We ran r²SCAN+rVV10 on O2 adsorbed on Ge(111), with one Cl on each top Ge atom (coverage 0.80 per nm², intact) and found that its smallest interatomic distance between non-bonded adsorbate O and surface Cl atoms is 3.40 Å and its largest change in O-O bond length on adsorption is 0.001 Å.